First-principles data

| Formula | Space group | Case | Theory | Remark | Result |
|---|---|---|---|---|---|
| TiMo2 | Fmmm | (010) surface, 11.4 Å film | GGA-PBEsol | - | N(E) within ~0.2 eV of E_F 1.087 states/eV per atom |
| CrMnGe₂ | Fm3̄m | (110) facet, film 8.2 angstroms in thickness | LDA | - | N(E) within ~0.2 eV of E_F 0.862 states/eV per atom; spin polarisation in the vicinity of the Fermi level -10.05 %; largest local magnetic moment (spin contribution) 2.063 μ_B |
| NiAs-type CrSb | - | (112̄0) facet, film 5.9 angstroms in thickness | GGA-PBEsol | - | N(E) within ~0.2 eV of E_F 0.603 states/eV per atom; spin polarisation in the vicinity of the Fermi level 42.85 %; largest local magnetic moment (spin contribution) 3.266 μ_B |
| ordered Sn₀.₆Ge₀.₄ | P4/mbm | - | GGA-PBEsol | - | N(E) within ~0.2 eV of E_F 0.490 states/eV per atom |
| Fe₂AsCl | P4mm | ultrathin sheet, thickness of 3 layers | LDA | - | N(E) within ~0.2 eV of E_F 0.554 states/eV per atom; spin polarisation in the vicinity of the Fermi level 14.89 %; largest local magnetic moment (spin contribution) 2.281 μ_B |
| MoTiN | I4₁md | (110) facet, film 7.4 angstroms in thickness | r2SCAN+D3(BJ) | - | N(E) within ~0.2 eV of E_F 0.773 states/eV per atom |
| orthorhombic NiMo₂B₂ | - | (010) facet, film 9.0 angstroms in thickness | GGA-PBEsol | - | N(E) within ~0.2 eV of E_F 0.468 states/eV per atom |
| Sn₂NaAs₂ | R3̄m | (112̄0) facet, film 4.1 angstroms in thickness | r2SCAN+SOC | - | N(E) within ~0.2 eV of E_F 0.424 states/eV per atom |
| Hf2CH | R-3m | - | GGA-PBEsol | - | N(E) within ~0.2 eV of E_F 0.484 states/eV per atom; mean Fermi speed 4.396 10⁵ m/s |
| eta-Sn₄Au | Ccce | (001) facet, film 13.0 angstroms in thickness | r²SCAN | doubtful | N(E) within ~0.2 eV of E_F 0.407 states/eV per atom |
| WC-type NbN | P-6m2 | (11-20) surface, 7.3 Å film | rev-vdW-DF2 | - | N(E) within ~0.2 eV of E_F 0.551 states/eV per atom |
| D023-Ga₃Zr | I4/mmm | (100) facet, film 4.0 angstroms in thickness | GGA-PBE | doubtful | N(E) within ~0.2 eV of E_F 0.556 states/eV per atom |